short-circuited CoAl(110)/ZrO₂(001)/CoAl(110) capacitor with a ferroelectric Pca2_1 film, thickness 8 cation planes, CsCl-structured CoAl strained in plane to the ferroelectric, atomically sharp interfaces, monodomain, polarization with respect to the cubic fluorite phase; RPBE on r²SCAN+rVV10 geometries (remark: the same calculation in r2SCAN+rVV10 missed its lab check; the electrode is strained by up to 6.5%; sensitive to spin; includes any change in the interface's bonding); ΔΦB for electrons (P away from electrode − P toward electrode) -1.06 eV
rhombohedral Bi2Se3 (space group R-3m), interstitial Cl; r²SCAN+rVV10 with HSE06 band edges (remark: a lower state may be missing; the guest may have taken a host atom's site; spin-orbit coupling matters here, and is left out; this method missed its lab check); (1+/1−) transition level above the valence band 0.32 eV; (1+/1−) transition level below the conduction band 0.49 eV
AlAs (space group F-43m) doped with 3.4×10²⁰ cm⁻³ Mg occupying 1.56% of the Al sublattice, periodic charge-neutral doping, pristine r2SCAN lattice constants, SOC not included; r2SCAN meta-GGA (remark: not checked against measurements); penetration of the Fermi level into the valence band 0.082 eV; EC − EF 1.859 eV
HF₂⁻-mediated Si–Ge bond scission in the SiGe model cluster Si(GeH₃)(OH)₂-GeH₃ in water, associative pathway, 2 additional explicit waters, etchant concentration 1 mol/L; PBE0-D3(BJ)/SMD//B3LYP-D4 (remark: this method missed its lab check); product-complex free energy at 25 °C, referenced to the free reactants -79.0 kJ mol⁻¹
w-ZnS:Ca with Ca at 33.3% of cation sites, fully relaxed, one Zn₃₂Ca₁₆S₄₈ SQS, lowest unconstrained polarization switching pathway found for 48 f.u.; HSE06 on r²SCAN+rVV10 geometries; computed Eg (at the transition state) 3.31 eV
zinc-blende indium arsenide, B atom occupying an In lattice site, charge-neutral; HSE06 (partly with r²SCAN force constants) + T-matrix (remark: not checked against measurements); lowest frequency of resonant phonon scattering, identified from phase shifts, sharp or broad 2.8 THz
a-InGaZnO (In:Ga:Zn = 1:2:1), O atom (bonded to 1 In, 1 Ga and 1 Zn; 3.10 Å from the defect) at an O vacancy holding one H (charge +1; as H on metal; the missing O was bonded to 2 In, 1 Ga and 1 Zn; nearest metals Zn at 2.0 Å, In at 2.2 Å, In at 2.3 Å, Ga at 2.5 Å and In at 3.3 Å); r2SCAN meta-GGA (remark: such values missed their lab check; a learned potential made the glass); ¹⁷O C_Q 2.63 MHz; asymmetry parameter η of the electric field gradient tensor 0.18
pristine (0001) facet of hexagonal-phase La₂O₃, Si atom (bonded to N and 3 C) of intact adsorbed SiMe3(NMe2), coverage = 0.83/nm2; r²SCAN ΔSCF on r²SCAN+rVV10 geometries (remark: not checked against measurements); ΔBE_i(Si 2p3/2) vs. gas-phase SiMe3(NMe2), Si bonded to N and 3 C 0.68 eV
amorphous Ga-Zn-O with Ga:Zn = 5:1, Ga atom (with a share of the trapped electrons; neighbours O at 1.90, 1.93 and 1.94 Å; nearest metal Ga at 2.63 Å; 1.68 Å from the defect) at an O vacancy (charge 0; the missing O was bonded to 3 Ga; nearest metals Ga at 1.6 Å, Ga at 1.7 Å, Ga at 2.3 Å, Ga at 3.2 Å and Ga at 3.3 Å); r2SCAN meta-GGA (remark: a learned potential made the glass; includes a lasting rearrangement of the glass); change in atomic-sphere s occupancy Δns (same atom, with the defect minus without) 0.09
NbB2 (space group P6/mmm), Al migration by the vacancy mechanism, on Nb's site, paired with a vacancy of Nb; RPBE on r²SCAN geometries (remark: not checked against measurements; activation energies built on it missed their lab check); migration barrier within the (001) plane 4.99 eV; upper bound on the migration barrier for three-dimensional diffusion 7.73 eV; highest saddle-point energy for solute jumps, relative to the most stable solute–vacancy pair 1.23 eV
ZrN(100) surface carrying 14.3 adsorbed bromine atoms per nm², with no adsorbates beforehand, reaction 1/2 Br2(g) → Br(surface), 0.84 nm^2 surface supercell; RPBE//r²SCAN+rVV10 (remark: not checked against measurements; a rebuilt layer, which a real surface needn't reach; its electronic state is in doubt); mean ΔE_rxn from zero up to this coverage -1.43 eV; mean differential reaction energy over the coverage step from 9.5 per nm² to this coverage -1.11 eV
the product complex of the gas-phase ligand exchange TiCpCl3 + Zn(C2H5)2 → Ti(C2H5)CpCl2 + Zn(C2H5)Cl, singlet; r²SCAN-D4//ωB97X-D3(BJ) (remark: not checked against measurements); ΔH_298 with respect to the isolated reactants -44.9 kJ mol⁻¹
wurtzite AlN (space group P63mc), O on N's site next to Y on Al's site, charge 0, spin 1/2, about C1 symmetry, nucleus: Y with 4 N at 2.14 to 2.92 Å and 1 O at 2.22 Å, part of the defect, 2.99 Å from the atom with the most spin; DD-PBE0 on HSE06 geometries (remark: this charge is never the stable one); Voronoi spin population of the atom 0.229 electrons
α-quartz silica, complex formed by a C atom occupying a Si lattice site and a S atom occupying an O lattice site, spin-1/2 center with charge +1 and roughly C1 symmetry; PBEsol on HSE06 geometries; integrated spin density summed over all C sites 0.00 electrons; integrated spin density summed over all O sites 0.16 electrons; integrated spin density summed over all S sites 0.83 electrons; integrated spin density summed over all Si sites 0.01 electrons
rutile TiO₂ with 1 Ti replaced by In and 1 O by Cl in a supercell of 16 formula units, minimum-energy configuration among those examined, no residual stress, sp. gr. Cm, rutile parent-cell axes (a ≤ b); DFT (PBEsol) (remark: the same calculation in PBEsol on the r2SCAN+rVV10 structure missed its lab check; the rutile cell can't hold a distortion that may lower it); high-frequency dielectric constant along a 6.62; ε∞ (E ∥ b) 6.54; electronic (ion-clamped) permittivity along c 8.02
InF₃(011̄2) facet, ligand transfer F* + TiCl4 → Cl* + TiFCl3, which hands Cl to a top In atom (originally bonded to 6 F; already with 2 Cl in place of as many F), 1.17 nm^2 surface supercell; r²SCAN+rVV10 (remark: not checked against measurements); adsorption energy of the reactant in the initial state, negative when bound -1.97 eV